{"compound": "Sb6S2Se2Te5", "space_group": "C2/m", "system": "sheet, 2 layers", "method": "HSE06+D3(BJ)", "remark": "doubtful: this k-mesh is coarse for a metal", "electron affinity [eV]": 4.40}
{"compound": "Nb6FeAs2", "space_group": "P31m", "system": "neutral Nb vacancy (12-fold site), 27-atom cell, from the pure elements", "method": "MACE-MPA-0 (machine-learned potential)", "energy of formation [eV]": 1.67}
{"compound": "Bi2Te3-type In2Te3", "system": "substitutional copper on the indium site (CuIn), 1/14 substitution", "method": "LDA", "density of states within about 0.4 eV of the Fermi energy [states/eV per atom]": 0.469}
{"compound": "tetragonal Ga2AlN3", "space_group": "P-4m2, tetragonal", "system": "neutral vacant gallium site (VGa) (site 2 of 3), vs. pure elements, 48 atoms/cell", "method": "r²SCAN+D4", "remark": "doubtful: it includes the strain energy of another functional's geometry", "energy of formation [eV]": 8.00}
{"compound": "tetragonal MgPd5Ag4", "space_group": "P4/mmm, tetragonal", "method": "r2SCAN", "a-axis length [Å]": 3.159, "lattice parameter c [Å]": 16.02, "ρ_calc [g/cc]": 10.26, "mean nearest-neighbor separation [Å]": 2.732, "minimum distance between any two atoms [Å]": 2.690}
{"compound": "(101)-oriented tetragonal Y3AgZn2 surface", "space_group": "P4/mmm, tetragonal", "system": "13.4 Å thick film", "method": "MS-B86bl", "remark": "doubtful: it includes the strain energy of another functional's geometry", "surface energy γ [J m-2]": 1.32}
{"compound": "(100)-oriented orthorhombic AgPSe surface", "space_group": "Pnma, orthorhombic", "system": "12.3 Å thick film", "method": "MS-PBEl", "density of states within about 0.2 eV of the Fermi energy [states/eV per atom]": 0.138}
{"compound": "monoclinic W2Mo2S2Te5Se", "space_group": "Cm, monoclinic", "method": "SG4", "remark": "doubtful: it includes the strain energy of another functional's geometry", "formation energy from the elements [eV atom⁻¹]": -0.42}